formula  symmetry  case  method  remark  result
Ta(CH2)* → Ta* + CH2* on the N-terminated ε-TaN(10-11) surface  -  -  harmonic transition-state theory on optB88-vdW//rev-vdW-DF2  the same calculation in rev-vdW-DF2 missed its lab check on barriers  log10 of the forward rate constant in s⁻¹ (200 °C) 4.7; log10 of the forward rate constant in s⁻¹ (300 °C) 6.1; log10 of the forward rate constant in s⁻¹ (400 °C) 7.1; log10 of the backward rate constant in s⁻¹ (300 °C, per site at unit coverages) 9.5
the gas-phase reaction Hf(N(CH3)2)3Cp + SiH3NHSiH3 → Hf(N(SiH3)2)(N(CH3)2)3 + CpH  -  second reactant: a molecular model of an imide bridge; surface modeled: silicon nitride  ωB97X-D3(BJ)  -  reaction entropy at 298 K and 1 bar 8.8 J/(mol K)
lithium and hafnium co-doped AlN, rocksalt phase, at 4.17% and 8.33% of the cation sites, respectively  -  stress-free, one quasi-random Al42Hf4Li2N48 cell  PBEsol  not checked against measurements  lattice constant a 4.112 Å
CdSe:Ga (wurtzite, P63mc) with Ga_Cd on 6.25% of the Cd sublattice, 1.1×10²¹ cm⁻³  -  periodic array of neutral dopants, at the undoped r2SCAN+rVV10 lattice, no spin-orbit coupling  r2SCAN  not checked against measurements  Fermi level above the conduction band edge (undoped host with as many electrons in jellium) 1.508 eV
P21/c ZrO2 co-doped with 6.25% Y on the cation sublattice and 3.12% H on the anion sublattice  -  stress-free, one quasi-random Zr30Y2O62H2 cell  r²SCAN+rVV10  not checked against measurements  shortest edge of the pseudocubic cell 5.156 Å; middle edge of the pseudocubic cell 5.222 Å; longest edge of the pseudocubic cell 5.326 Å
thermal ALD of TiSi2 on Si/Ti-terminated C54-TiSi2(131) (axes a < b < c) from TiCpCl3, then SiCl4, then H2  -  doses: 10 Pa for 2 s then 100 Pa for 10 s then 100 Pa for 10 s, with 5 s purges  a mean-field microkinetic model on optB88-vdW//rev-vdW-DF2 (worse than guessing on published processes)  this model missed its lab check; the model has no sink for the precursor's carbon, so any that stays limits growth; some by-products' volatility is assumed; no growth of TiSi2, with solid SiC favoured; that may be false, as this functional puts deposition too far uphill  net Si growth per cycle (100 °C) 0.00 atoms/nm²; net Ti growth per cycle (100 °C) 0.00 atoms/nm²; net Si growth per cycle (300 °C) 0.00 atoms/nm²; net Ti growth per cycle (300 °C) 0.00 atoms/nm²
Si–N bond cleavage by F⁻ in the silicon nitride cluster model Si(NH2)2(OH)-NHSiH3 in aqueous solution  -  6 further explicit waters, etchant at 1 mol/L, associative path  ωB97M-V/SMD//B3LYP-D4  this method missed its lab check; the change with temperature is unreliable; ωB97M-V's Si-N barriers are far below those from measured etch rates  Gibbs energy barrier at 80 °C (largest rise from the reactants or any minimum reached first) 62.6 kJ/mol; log10 of the Eyring rate per bond in s⁻¹ (80 °C, 1 mol/L of etchant) 3.6
MgZnO2 (space group 26, Pmc2₁) with an Zr concentration of 6.6×10²⁰ cm⁻³ on Mg sites (3.12% of them)  -  ordered alloy, periodic array of neutral dopants, at the undoped r2SCAN lattice, no spin-orbit coupling  TASK on r²SCAN geometries  the same calculation in HSE06 missed its lab check  theoretical change in the band gap on doping (between the host-like band edges) -0.143 eV
wurtzite ZnO  P63mc  Pb on Zn's site, in its lowest form at each charge  r2SCAN  not checked against measurements  lowest principal value of the elastic dipole (positive if it expands the crystal) (charge 0) 12.6 eV; middle principal value of the elastic dipole (positive if it expands the crystal) (charge 0) 12.6 eV; highest principal value of the elastic dipole (positive if it expands the crystal) (charge 0) 13.6 eV
single layer of Ga2O3 adopting an α-In2Se3-type lattice  -  in a form with sixfold metals and the middle anion centred (AbCaB), on the polar form's lattice  PBEsol  not checked against measurements  energy relative to the polar form 98.15 meV per 5-atom cell
InGaZnO4  P2/m  Sn on Ga's site next to interstitial F, with its cations ordered, net spin 1 μB at charge +1 and 0 μB at charge 0  HSE06 + one-dimensional multiphonon theory  one vibration describes it poorly; other routes probably dominate; such values missed their lab check badly, and real capture can be far faster  direct multiphonon capture cross-section at 300 K (electron capture at charge +1) 5e-16 cm²; direct multiphonon capture cross-section at 150 K (electron capture at charge +1) 4.9e-16 cm²; direct multiphonon capture cross-section at 450 K (electron capture at charge +1) 4.5e-16 cm²; direct multiphonon capture coefficient at 300 K (electron capture at charge +1) 1.2e-08 cm³/s; activation energy of the capture cross-section near 300 K (electron capture at charge +1) 0.00 eV
Na substituting for Ti in amorphous Ru50Ti50  -  mean over sites  RPBE on r²SCAN geometries  not checked against measurements; a learned potential made the glass; some hops don't start from their lowest state; only 1 site gave a value; sites were chosen for an easy hop of the host's atom  binding energy to a neighbouring Ti vacancy (positive if they attract) 0.06 eV
Ir  Fm-3m, no. 225  substitutional Sb on the Ir site at the 1/2⟨110⟩ edge dislocation, Burgers vector 1/2⟨110⟩, line along ⟨112⟩, glide plane (111), one defect per 9.4 Å of line  PBEsol  the same calculation in r2SCAN missed its lab check in other metals  binding energy to the dislocation (positive if they attract) 1.74 eV
Si-I  -  complex of a substitutional C impurity and a substitutional Te impurity, charge +1, spin 1/2, about C3v symmetry, nucleus: Si with 4 Si at 2.35 to 2.36 Å, 5.51 Å from the atom with the most spin, mean of 3 alike  DD-PBE0 on HSE06 geometries  sensitive to the k-mesh; the isotropic part lacks core polarization  isotropic ²⁹Si hyperfine coupling a -10.8 MHz; axial ²⁹Si hyperfine coupling b (A∥ = a + 2b) -1.70 MHz
aqueous conversion of [Bi(C3H4N2)2(H2O)6]³⁺ (distorted dodecahedral, singlet, ligand bound by 2 ring N, protonated at ring N ×2) to [Bi(C3H4N2)2(H2O)5]³⁺ (pentagonal bipyramidal, singlet, ligand bound by 2 ring N, protonated at ring N ×2)  -  balanced by liquid water; ligand, in any protonation state: pyrazole  LC-ωPBE-D3(BJ)/SMD//B3LYP-D4 with no outer waters  not checked against measurements  standard Gibbs energy change at 25 °C -11.9 kJ/mol
one hafnium atom adsorbed on a 1T-phase ZrS2 monolayer  -  -  r²SCAN+rVV10  -  distance to the nearest S atom (at its lowest site) 2.39 Å; height above the clean surface's outermost atom (at its lowest site) 0.93 Å; Bader charge (at its lowest site) 1.49 e; magnitude of its Hirshfeld spin moment (at its lowest site) 0.31 μB
zinc-blende GaP  F-43m  Cu on Ga's site, net spin 1 μB at charge -1 and 0 μB at charge -2  DD-r²SCAN  such values missed their lab check  relaxation energy (charge -1, from the geometry of charge -2) 0.12 eV; Huang Rhys factor (charge -1, from the geometry of charge -2) 6.1; effective phonon energy (charge -1, along the -1/-2 configuration coordinate) 18 meV; relaxation energy (charge -2, from the geometry of charge -1) 0.13 eV; Huang Rhys factor (charge -2, from the geometry of charge -1) 6.2; effective phonon energy (charge -2, along the -1/-2 configuration coordinate) 19 meV
anatase (TiO2)  -  complex of Al on the Ti site and Y on the Ti site, charge -1, spin 1/2, about Cs symmetry, nucleus: Ti with 6 O at 1.83 to 2.16 Å, 2.16 Å from the atom with the most spin  HSE06  this charge is never the stable one  principal ⁴⁷Ti hyperfine value (smallest in size) 2.44 MHz; principal ⁴⁷Ti hyperfine value (middle in size) 2.75 MHz; principal ⁴⁷Ti hyperfine value (largest in size) 3.00 MHz; core-polarization part of the isotropic ⁴⁷Ti hyperfine coupling -0.90 MHz
bare (0001)-oriented Ru  -  band of the rock of CH3 bonded to three Ru (the lower in wavenumber of 2 such; one mode per cell) at the reacting site after the step SiMe3* → SiMe2* + Me* (earlier: SiMe3(NMe2) dissociates at its bond to NMe2), 1.0 nm² cell  rev-vdW-DF2  such values missed their lab check in r2SCAN+rVV10; the product may have lower forms  harmonic wavenumber 426 cm-1
fluorinated (110) surface of rutile SnO2 with 4.7 terminal and 4.7 bridging F atoms per nm²  -  O atom (in Cl2MoO2; bonded to Mo) of reacted MoO2Cl2 (turned into Cl2FMoO2 (with F from the slab, on F and Sn)), coverage 0.78 per nm²  HSE06 ΔSCF on r²SCAN+rVV10 geometries  its lab check passed, but had no case like this; other products may be lower  core-level O 1s binding energy (from the vacuum level of the adsorbate-free surface, calibrated to one measured line) 538.03 eV; core-level O 1s binding-energy shift (relative to the substrate's own line) -0.72 eV
amorphous SiO2 with 4.1 OH per nm²  -  reaction O-H* + Si2Cl6 → O-SiCl3* + SiHCl3 (first ligand exchange; SiCl3 = trichlorosilyl), 1.45 nm² cell  transition-state theory on r²SCAN+rVV10  this method missed its lab check on barriers; a lower path may exist; one patch of a glass that a learned potential made  log10 of the rate of crossing the barrier in s⁻¹ (from the gas at 1 Torr, per free site, 100 °C) -12.7; log10 of the rate of crossing the barrier in s⁻¹ (from the gas at 1 Torr, per free site, 200 °C) -10.1; log10 of the rate of crossing the barrier in s⁻¹ (from the gas at 1 Torr, per free site, 300 °C) -8.4; log10 of the rate of crossing the barrier in s⁻¹ (from the gas at 1 Torr, per free site, 400 °C) -7.1; log10 of the rate constant of crossing the barrier in s⁻¹ (from the adsorbed state, 100 °C) -9.4; log10 of the rate constant of crossing the barrier in s⁻¹ (from the adsorbed state, 200 °C) -5.0
MgO  Fm-3m  B on Mg's site next to Ti on Mg's site, charge +2, spin 1/2, about C1 symmetry, nucleus: O with 1 Ti at 1.97 Å and 4 Mg at 2.03 to 2.12 Å, 1.97 Å from the atom with the most spin  HSE06  -  isotropic ¹⁷O hyperfine coupling a 3.10 MHz; axial ¹⁷O hyperfine coupling b (A∥ = a + 2b) -0.94 MHz; quadrupole coupling eQVzz/h of ¹⁷O 1.10 MHz; field-gradient asymmetry η 0.27; net spin on the atom (in its Voronoi cell) 0.000 electrons; net p spin on the atom (in its PAW sphere) -0.008 electrons
reaction CoCp(CO)* → Co(CO)* + (Cp)* on Co/Si-terminated CoSi2(110)  -  -  harmonic transition-state theory on rev-vdW-DF2  this method missed its lab check on barriers; the path may rise further; only an estimate, as no saddle converged  log10 of the forward rate constant in s⁻¹ (200 °C) -3.8; log10 of the forward rate constant in s⁻¹ (300 °C) -0.8; log10 of the forward rate constant in s⁻¹ (400 °C) 1.3; log10 of the backward rate constant in s⁻¹ (300 °C, per site at unit coverages) -6.7
complex of B(CH2)(CH3)2 with NH3 produced in the gas-phase abstraction reaction between B(CH3)3 and NH2  -  doublet  PW6B95-D3(BJ)//ωB97X-D3(BJ)  not checked against measurements  enthalpy at 298 K relative to the separated reactants -82.6 kJ/mol